First-principles data

Si/Si₀.₇₅Ge₀.₂₅(001) heterostructure with Pb replacing an interfacial Ge or Si atom, at a coverage of 1.66 × 10¹⁴ atoms cm⁻²; r2SCAN (remark: the alloy is an ordered stand-in); energy at the substitutional site in the second Si atomic layer relative to the main interface site: 0.00 eV; energy of the substitutional solute deep inside the Si region, relative to the primary interface site: 0.03 eV
Nb₃Si (100)/WO₃ (001) interface; r²SCAN+rVV10; minimum distance across the interface d_min: 2.05 Å; interface dipole: -2.03 eV
CaI₂ (0001)/AlAs (110) stack; r²SCAN+rVV10 with HSE06 band edges; VBM of CaI₂ relative to AlAs: -1.31 eV; CBM of CaI₂ relative to AlAs: 0.99 eV
C54-TiSi₂(111)/Si(001) interface with Sn substituted for Si, at a coverage of 1.12 × 10¹⁴ atoms cm⁻²; HSE06 (remark: an idealized interface; the same calculation in r2SCAN failed its lab check); energy of the substitutional solute deep inside the Si region, relative to the primary interface site: 0.48 eV; energy at the substitutional site in the third Si atomic layer relative to the main interface site: 0.26 eV; energy at the substitutional site in the second Si atomic layer relative to the main interface site: 0.00 eV; −E_seg for a dopant on the Si site in bulk C54-TiSi₂, with E_seg = E(main interface site) − E(bulk): 1.30 eV
Si/Si₀.₇₅Ge₀.₂₅(001) heterostructure with Mg replacing an interfacial Ge or Si atom, at a coverage of 1.66 × 10¹⁴ atoms cm⁻²; r2SCAN (remark: the alloy is an ordered stand-in); E_rel (Si site, Si₀.₇₅Ge₀.₂₅ interior, main interface site = 0): 0.06 eV; E_rel (Ge site, Si₀.₇₅Ge₀.₂₅ interior, main interface site = 0): 0.07 eV; energy at the Si site in the sixth atomic layer of Si₀.₇₅Ge₀.₂₅ relative to the main interface site: -0.03 eV; energy on the Si site in the third Si₀.₇₅Ge₀.₂₅ atomic layer relative to the main interface site: 0.00 eV; energy on the Ge site in the third Si₀.₇₅Ge₀.₂₅ atomic layer relative to the main interface site: 0.07 eV; ΔE (substituting for Si in Si₀.₇₅Ge₀.₂₅ atomic layer 2, relative to the main interface site): 0.03 eV
CuAl₂ (101)/Ti₂GaN (0001) interface; r²SCAN+rVV10; interfacial work of separation: 3.79 J/m2; minimum distance across the interface d_min: 2.55 Å; contact potential difference V_CPD: -0.23 eV
ScVO₄ (110)/Cu₃AsS₄ (110) stack; r²SCAN+rVV10 with HSE06 band edges; VBM of ScVO₄ relative to Cu₃AsS₄: -3.19 eV; CBM of ScVO₄ relative to Cu₃AsS₄: -0.02 eV
interface between CuAl₂ and SiGe (100); r2SCAN; interfacial energy: 0.96 J/m2
ScAlN₂ (010) [wurtzite (10-10)]/InSe (0001) (P6₃/mmc) interface; r²SCAN+rVV10; interfacial work of separation: 0.58 J/m2; minimum distance across the interface d_min: 3.08 Å; interface dipole: -0.59 eV
P4/mmm TiAlN2(001) [rock salt (100)] on F-43m AlSb(100); r²SCAN+rVV10 (remark: this method failed a lab check: work of separation); interfacial work of separation: 1.36 J/m2
1L-SnSe₂/1L-Mo₀.₂₅W₀.₇₅S₂; HSE06 with r²SCAN's spin-orbit shift; calculated band gap of Mo₀.₂₅W₀.₇₅S₂: 2.048 eV; calculated band gap of SnSe₂: 1.452 eV
Ca₂GeO₄ (100)/Bi₂O₂Se (112) interface; r²SCAN+rVV10; interfacial work of separation: 1.26 J/m2; minimum distance across the interface d_min: 2.29 Å; interface dipole: -1.60 eV
Ti₃Tl deposited on Al₂O₃; r²SCAN with HSE06 band edges (remark: a learned potential made the glass; doubtful); barrier height ΦBp: 4.484 eV
Sr₂PdO₃ (001)/YSF (0001) stack; r²SCAN+rVV10 with HSE06 band edges; VBM of Sr₂PdO₃ relative to YSF: 0.24 eV; CBM of Sr₂PdO₃ relative to YSF: -1.26 eV
BaAgSb (0001)/HfSe₂ (0001) interface; r²SCAN+rVV10; interfacial work of separation: 0.65 J/m2; minimum distance across the interface d_min: 3.18 Å; interface dipole: -3.26 eV
Fe₄N (110) on top of BiFeO₃ (112̄0); r²SCAN+rVV10 with HSE06 band edges (remark: this method failed a lab check: a barrier's change between two metals on one substrate); barrier height ΦBn: 1.67 eV; barrier height ΦBp: 1.71 eV
Cd0.0625Mg0.9375S0.75Te0.25/CdS on InP(001); HSE06 with spin–orbit coupling; CBM of CdS relative to Cd₀.₀₆₂₅Mg₀.₉₃₇₅S₀.₇₅Te₀.₂₅: -1.281 eV; VBM of Cd₀.₀₆₂₅Mg₀.₉₃₇₅S₀.₇₅Te₀.₂₅ relative to CdS: 0.399 eV; calculated band gap of Cd₀.₀₆₂₅Mg₀.₉₃₇₅S₀.₇₅Te₀.₂₅: 2.974 eV; calculated band gap of CdS: 2.092 eV
Ta₂Se/1L MoSe₂ contact; r²SCAN+rVV10; work per unit area to rigidly separate the interface: 0.360 J/m2; interfacial separation d_int: 3.332 Å; WF of the contact: 3.764 eV; vacuum level change (sheet-covered minus bare surface): 0.333 eV
Na(110) on PtSi(111) (MnP structure); r²SCAN+rVV10; interfacial work of separation: 1.67 J/m2; Wad (capped at 2γ_metal): 0.53 J/m2; equilibrium wetting angle θeq: 0 °; equilibrium interface separation deq: 1.82 Å
AlN (112̄0)/ilmenite-type CaSnO₃ (0001) interface; r²SCAN+rVV10; interfacial work of separation: 1.35 J/m2; minimum distance across the interface d_min: 1.90 Å; interface dipole: 3.15 eV
Ba₂MgWO₆ (110)/CsS (011) interface; r²SCAN+rVV10; interfacial work of separation: 0.41 J/m2; minimum distance across the interface d_min: 2.73 Å; interface dipole: 1.39 eV
Y3Si5 on ZnSe(001); r²SCAN with HSE06 band edges (remark: this method failed a lab check: a barrier's change between two contacts on one III–V crystal; this method failed a lab check: a barrier's change between two nitrides or other such compounds on Si or Ge); barrier height ΦBn: 0.69 eV; barrier height ΦBp: 1.60 eV
interface between LaZn and diamond (100); r²SCAN with HSE06 band edges (remark: this method failed its lab check); barrier height ΦBn: 4.55 eV; barrier height ΦBp: 0.74 eV
interface between Mo₃Os and InAlP₂ (001); r2SCAN; interfacial energy: 0.82 J/m2